GGA-PBEsol predicts that ZnBiP (P3m1) has a density of states within about 0.2 eV of the Fermi level of 0.375 states/eV per atom and a mean Fermi velocity of 8.151 10⁵ m/s.

r²SCAN gives In3Al3P5Sb (P3m1) (-3% biaxial strain in the (10-10) plane) a lattice constant c of 19.63 Å, a density of 4.150 g/cm³, a mean distance to the nearest neighbour of 2.429 Å, a shortest distance from Al to its first shell of neighbours of 2.316 Å, a longest distance from Al to its first shell of neighbours of 2.604 Å and a strain normal to the (10-10) plane of 2.313 %.

OFR2 gives CaCu$_4$P$_2$ (P4$_2$/mnm) (remark: doubtful: it includes the strain energy of another functional's geometry) an energy of formation of -0.48 eV per atom.

sX-LDA predicts that GeHfO3 (P4mm) has an onset of strong absorption (10 per μm) of 4.295 eV, a reflectance at 589 nm of 16.08 %, a refractive index at 589 nm of 2.339, an extinction coefficient at 589 nm of 0.000, a refractive index at 193 nm of 3.071 and an extinction coefficient at 193 nm of 1.276.

GGA-PBEsol gives Cu$_2$HgSnS$_4$ (I-42m) (-3% uniaxial strain along [100]) an energy relative to the unstrained cell of 2.395 meV/atom and a uniaxial stress, positive in tension of -1.138 GPa.

GGA-PBEsol predicts that TiCo$_6$Al$_6$ (Immm) (-1% biaxial strain in the (001) plane) has a volume of 12.3 Å³ per atom.

N12 gives ordered Zr$_{0.5}$Ti$_{0.5}$Co (Fm-3m) (-0.8% biaxial strain in the (111) plane) a density of states within about 0.2 eV of the Fermi level of 1.268 states/eV per atom, a mean Fermi velocity of 2.882 10⁵ m/s, a spin polarisation near the Fermi level of -4.40 %, a largest spin moment on one atom of 0.603 μB, an energy relative to the unstrained cell of 0.950 meV/atom and a mean in-plane stress, positive in tension of -1.074 GPa.

rev-vdW-DF2 predicts that O (P42/mnm) has a hole mass (harmonic mean over directions) of 6.496 m_e and a largest spin moment on one atom of 0.812 μB.

r²SCAN predicts that Pt (R-3m) (+1% biaxial strain in the (0001) plane) has a density of states within about 0.2 eV of the Fermi level of 1.814 states/eV per atom, a mean Fermi velocity of 3.495 10⁵ m/s, an energy relative to the unstrained cell of 4.092 meV/atom and a mean in-plane stress, positive in tension of 3.420 GPa.

MS-B86bl gives MoRu$_5$Si$_4$ (P4/mmm) a density of states within about 0.2 eV of the Fermi level of 0.289 states/eV per atom.

r²SCAN predicts that Lu$_5$CSe$_4$ (I4) (on the lattice of La5CSe4) has a density of states within about 0.2 eV of the Fermi level of 0.617 states/eV per atom, an elastic constant C11 of 18.51 GPa, an elastic constant C12 of 0.90 GPa, an elastic constant C13 of 1.72 GPa, an elastic constant C33 of -11.35 GPa and an elastic constant C44 of 20.60 GPa.

BEEF-vdW gives ordered Ta$_2$Se$_{0.25}$S$_{0.75}$ (I4mm) (at 12 GPa) a volume of 16.3 Å³ per atom.